1. Cs$_2$Rb$_2$K$_4$Pd$_3$PtTe$_8$ (P1, #1): SCAN+rVV10 (remark: doubtful: it includes the strain energy of another functional's geometry) formation energy -0.92 eV per atom
2. ZrAg3S4 (P-43m), neutral Ag-on-Zr antisite, 32-atom cell, from the pure elements: r2SCAN formation energy 7.06 eV
3. InAu$_2$Bi (Pmmn, #59): HSE06 density of states within about 0.4 eV of the Fermi level 0.338 states/eV per atom
4. ZrTa$_5$Ru$_6$ (P2/m, #10): r2SCAN+SOC density of states within about 0.4 eV of the Fermi level 0.638 states/eV per atom
5. BaLaAu$_4$ (P6/mmm, #191): MACE-MPA-0 (machine-learned potential) lowest optical phonon at the zone centre (negative if imaginary) 37.28 cm⁻¹
6. La$_2$Pd$_3$AuP$_4$ (C222, #21), Te atom occupying a P lattice site (site 2 of 3), 1 out of 12: r2SCAN substitution energy 1.31 eV
7. Nb$_3$WSi$_2$C$_6$ (P3m1, #156), neutral C vacancy (site 1 of 6), 36-atom simulation cell, with respect to the elemental phases: SOGGA11 (remark: doubtful: it includes the strain energy of another functional's geometry) formation energy 1.88 eV
8. Zn$_3$Sb$_2$ (P$\bar{1}$, #2), (1 0 0) surface, t$_{film}$ = 12.7 Å: PBEsol electron affinity 4.05 eV
9. MgCuSnS$_4$ (Imma, #74), Zn atom occupying a Mg lattice site, 1 out of 4: WC (remark: doubtful: it includes the strain energy of another functional's geometry) substitution energy 1.53 eV
10. Th3P4-type La$_3$Te$_4$, S atom occupying a Te lattice site, 1 out of 16: r2SCAN lattice constant a 9.695 Å, mean distance from the doped site to its 9 nearest neighbours 3.510 Å, change in volume per atom -0.685 %
11. ScFe$_4$As$_2$ (P4$_2$/mnm, #136), (1 0 0) surface, t$_{film}$ = 3.5 Å: r2SCAN net magnetic moment 1.62 μB per atom
12. Ru3Co5 (Cmm2), neutral Co vacancy (next to 6 Co and 6 Ru), 32-atom cell: PBEsol+DMFT largest lasting moment of a d shell in the paramagnet 0.716 μB, largest instantaneous moment of a d shell 1.632 μB
13. MgPbSnSe3 (P3m1), (11-20) surface, 8.3 Å film: SevenNet-0 (machine-learned potential) surface energy 0.19 J/m²
14. MgCd2SeTe2 (Cm), neutral Mg-on-Cd antisite (site 3 of 4), 36-atom cell: r2SCAN+D4 calculated widest gap near the Fermi level 1.628 eV, calculated gap between filled and empty levels 1.628 eV
15. InGeGaTe$_3$ (P3m1, #156), Zn atom occupying a Ga lattice site, 1 out of 4: r2SCAN lattice constant a 4.265 Å, lattice constant c 10.35 Å, mean distance from the doped site to its 6 nearest neighbours 2.928 Å, change in volume per atom -0.550 %
16. Ba$_2$TaAs$_3$, (100)-oriented film, thickness ≈ 13 Å, indices referred to the ordered cell: HSEsol calculated band gap 0.00 eV
17. TeSe$_5$ (C2, #5), (1 0 0) surface, t$_{film}$ = 5.3 Å: r2SCAN (remark: doubtful: it includes the strain energy of another functional's geometry) surface energy 0.21 J/m²
18. BaAuZnGa$_2$ (I$\bar{4}$m2, #119): PBEsol formation energy -0.45 eV per atom
19. IrCo5 (P-62m): HSE06 net magnetic moment 1.74 μB per atom
20. Ba$_2$Zn (I4/mmm, #139), (1 1 0) surface, t$_{film}$ = 5.7 Å: HSE06 work function 2.42 eV
21. RbMg$_4$Sb$_3$ (P4/mmm, #123), neutral Rb vacancy, calculated in a cell of 32 atoms: r2SCAN mean outward shift of the defect site's first shell of neighbours -0.003 Å, largest shift of a host atom 0.088 Å
22. ZrMnGe (Pnma, #62), (0 1 0) surface, t$_{film}$ = 5.6 Å: r2SCAN net magnetic moment 0.90 μB per atom
23. Ba2Mg4Sn3Ge (P-4m2), neutral Sn vacancy (5-fold site), 30-atom cell: r2SCAN mean outward shift of the defect site's first shell of neighbours -0.013 Å, largest shift of a host atom 0.393 Å
24. BeZnGe$_2$As$_4$ (I$\bar{4}$, #82): r2SCAN hole mass (harmonic mean over directions) 0.164 m_e